crystal & case & theory & remark & result \\
\hline
polycrystalline fcc Al conductor line with an insulating liner 1 nm thick & trench twice as deep as wide, 295 K, diffuse walls, grain length three times the conductor's width & r2SCAN + a Boltzmann-Landauer line model & not checked against measurements; some of the line model's inputs missed their lab checks & resistance per unit length for a 12 nm wide trench 310 Ω/μm \\
polycrystalline fcc Ag interconnect line with no liner & 2:1 depth:width trench, 295 K, diffuse surface scattering, grain length = wire width & r2SCAN + a Boltzmann-Landauer line model & not checked against measurements; some of the line model's inputs missed their lab checks; the grain boundaries' resistance may not be converged; the grain boundaries' resistance may depend on the cell & resistance per unit length for a 8 nm wide trench 909 Ω/μm; resistance per unit length for a 10 nm wide trench 484 Ω/μm; resistance per unit length for a 15 nm wide trench 156 Ω/μm; resistance per unit length for a 20 nm wide trench 71.3 Ω/μm; resistance per unit length for a 50 nm wide trench 6.56 Ω/μm \\
polycrystalline CsCl-prototype IrAl wire with a 1-nm nonconductive liner & trench twice as deep as wide, 295 K, diffuse walls, grain length three times the conductor's width & r2SCAN + a Boltzmann-Landauer line model & not checked against measurements; some of the line model's inputs missed their lab checks; the functionals differ widely on the bulk resistivity; the grain boundaries' resistance may not be converged & resistance per unit length for a 12 nm wide trench 2200 Ω/μm \\
a polycrystalline fcc Cu interconnect line with a 1 nm nonconducting liner & trench twice as deep as wide, 295 K, diffuse walls, grain length a third of the conductor's width & r2SCAN + a Boltzmann-Landauer line model & not checked against measurements; some of the line model's inputs missed their lab checks; the grain boundaries' resistance may not be converged; the grain boundaries' resistance may depend on the cell & resistance per unit length for a 12 nm wide trench 515 Ω/μm \\
polycrystalline fcc Ir interconnect line with no liner & 2:1 depth:width trench, 295 K, diffuse surface scattering, grain length = wire width & PBEsol + SOC + a Boltzmann-Landauer line model & not checked against measurements; some of the line model's inputs missed their lab checks & resistance per unit length for a 8 nm wide trench 1270 Ω/μm; resistance per unit length for a 10 nm wide trench 697 Ω/μm; resistance per unit length for a 15 nm wide trench 242 Ω/μm; resistance per unit length for a 20 nm wide trench 117 Ω/μm; resistance per unit length for a 50 nm wide trench 13.3 Ω/μm \\
polycrystalline CsCl-prototype RhAl wire with a 0.5-nm nonconductive liner & 2:1 depth:width trench, 295 K, diffuse surface scattering, grain length = wire width & LAK + a Boltzmann-Landauer line model & not checked against measurements; some of the line model's inputs missed their lab checks; the grain boundaries' resistance may not be converged & resistance per unit length for a 8 nm wide trench 8150 Ω/μm; resistance per unit length for a 10 nm wide trench 4000 Ω/μm; resistance per unit length for a 15 nm wide trench 1140 Ω/μm; resistance per unit length for a 20 nm wide trench 483 Ω/μm; resistance per unit length for a 50 nm wide trench 34.9 Ω/μm \\
polycrystalline C54 TiSi2 interconnect line with a 0.5 nm nonconducting liner & 2:1 depth:width trench, 295 K, diffuse surface scattering, grain length = wire width & PBEsol + a Boltzmann-Landauer line model & not checked against measurements; some of the line model's inputs missed their lab checks & resistance per unit length for a 8 nm wide trench 4860 Ω/μm; resistance per unit length for a 10 nm wide trench 2470 Ω/μm; resistance per unit length for a 15 nm wide trench 767 Ω/μm; resistance per unit length for a 20 nm wide trench 348 Ω/μm; resistance per unit length for a 50 nm wide trench 33.9 Ω/μm \\
polycrystalline fluorite CoSi2 interconnect line with a 1 nm nonconducting liner & trench twice as deep as wide, 295 K, diffuse walls, grain length three times the conductor's width & LAK + a Boltzmann-Landauer line model & not checked against measurements; some of the line model's inputs missed their lab checks; the grain boundaries' resistance may not be converged; a grain boundary is taken without spin, though a magnetic state lies lower; the grain boundaries' resistance may depend on the cell & resistance per unit length for a 12 nm wide trench 1080 Ω/μm \\
a polycrystalline bcc Mo interconnect line with a 1 nm nonconducting liner & trench twice as deep as wide, 295 K, diffuse walls, no grain boundaries & PBEsol + a Boltzmann-Landauer line model & not checked against measurements; some of the line model's inputs missed their lab checks & resistance per unit length for a 12 nm wide trench 406 Ω/μm \\
polycrystalline bcc W interconnect line with a 1 nm nonconducting liner & 2:1 depth:width trench, 295 K, diffuse surface scattering, grain length = wire width & r2SCAN + a Boltzmann-Landauer line model & not checked against measurements; some of the line model's inputs missed their lab checks & resistance per unit length for a 8 nm wide trench 4480 Ω/μm; resistance per unit length for a 10 nm wide trench 2080 Ω/μm; resistance per unit length for a 15 nm wide trench 569 Ω/μm; resistance per unit length for a 20 nm wide trench 240 Ω/μm; resistance per unit length for a 50 nm wide trench 19.7 Ω/μm; resistance per unit length for a 12 nm wide trench 1150 Ω/μm \\
polycrystalline C11b MoSi2 interconnect line with a 0.5 nm nonconducting liner & 2:1 depth:width trench, 295 K, diffuse surface scattering, grain length = wire width & r2SCAN + a Boltzmann-Landauer line model & not checked against measurements; some of the line model's inputs missed their lab checks; the grain boundaries' resistance may depend on the cell; the grain boundaries' resistance may not be converged & resistance per unit length for a 8 nm wide trench 47400 Ω/μm; resistance per unit length for a 10 nm wide trench 23000 Ω/μm; resistance per unit length for a 15 nm wide trench 6430 Ω/μm; resistance per unit length for a 20 nm wide trench 2660 Ω/μm; resistance per unit length for a 50 nm wide trench 178 Ω/μm \\
polycrystalline CsCl-prototype RuAl wire with a 1-nm nonconductive liner & trench twice as deep as wide, 295 K, diffuse walls, no grain boundaries & r2SCAN + a Boltzmann-Landauer line model & not checked against measurements; some of the line model's inputs missed their lab checks & resistance per unit length for a 12 nm wide trench 462 Ω/μm \\
polycrystalline fcc Rh conductor line with an insulating liner 1 nm thick & 2:1 depth:width trench, 295 K, diffuse surface scattering, grain length = wire width & r2SCAN + a Boltzmann-Landauer line model & not checked against measurements; some of the line model's inputs missed their lab checks; the functionals differ widely on the bulk resistivity & resistance per unit length for a 8 nm wide trench 1670 Ω/μm; resistance per unit length for a 10 nm wide trench 819 Ω/μm; resistance per unit length for a 15 nm wide trench 249 Ω/μm; resistance per unit length for a 20 nm wide trench 114 Ω/μm; resistance per unit length for a 50 nm wide trench 12.2 Ω/μm; resistance per unit length for a 12 nm wide trench 472 Ω/μm \\
polycrystalline θ-CuAl2 interconnect line with a 0.5 nm nonconducting liner & 2:1 depth:width trench, 295 K, diffuse surface scattering, grain length = wire width & r2SCAN + a Boltzmann-Landauer line model & not checked against measurements; some of the line model's inputs missed their lab checks; the grain boundaries' resistance may not be converged & resistance per unit length for a 8 nm wide trench 2430 Ω/μm; resistance per unit length for a 10 nm wide trench 1240 Ω/μm; resistance per unit length for a 15 nm wide trench 386 Ω/μm; resistance per unit length for a 20 nm wide trench 175 Ω/μm; resistance per unit length for a 50 nm wide trench 17.2 Ω/μm \\
polycrystalline CsCl-prototype NiAl wire with a 0.5-nm nonconductive liner & 2:1 depth:width trench, 295 K, diffuse surface scattering, grain length = wire width & LAK + a Boltzmann-Landauer line model & not checked against measurements; some of the line model's inputs missed their lab checks; the grain boundaries' resistance may not be converged; the grain boundaries' resistance may depend on the cell & resistance per unit length for a 8 nm wide trench 2380 Ω/μm; resistance per unit length for a 10 nm wide trench 1230 Ω/μm; resistance per unit length for a 15 nm wide trench 389 Ω/μm; resistance per unit length for a 20 nm wide trench 179 Ω/μm; resistance per unit length for a 50 nm wide trench 18.1 Ω/μm \\
polycrystalline hcp Ru interconnect line with a 1 nm nonconducting liner & trench twice as deep as wide, 295 K, diffuse walls, no grain boundaries & PBEsol + a Boltzmann-Landauer line model & not checked against measurements; some of the line model's inputs missed their lab checks & resistance per unit length for a 12 nm wide trench 409 Ω/μm \\
polycrystalline C11b WSi2 interconnect line with a 0.5 nm nonconducting liner & 2:1 depth:width trench, 295 K, diffuse surface scattering, grain length = wire width & r2SCAN + a Boltzmann-Landauer line model & not checked against measurements; some of the line model's inputs missed their lab checks; the grain boundaries' resistance may depend on the cell; the grain boundaries' resistance may not be converged; another form of a grain boundary would change it & resistance per unit length for a 8 nm wide trench 30000 Ω/μm; resistance per unit length for a 10 nm wide trench 14600 Ω/μm; resistance per unit length for a 15 nm wide trench 4090 Ω/μm; resistance per unit length for a 20 nm wide trench 1700 Ω/μm; resistance per unit length for a 50 nm wide trench 115 Ω/μm \\
polycrystalline MnP-prototype NiSi wire with a 1-nm nonconductive liner & trench twice as deep as wide, 295 K, diffuse walls, no grain boundaries & PBEsol + a Boltzmann-Landauer line model & not checked against measurements; some of the line model's inputs missed their lab checks & resistance per unit length for a 12 nm wide trench 763 Ω/μm \\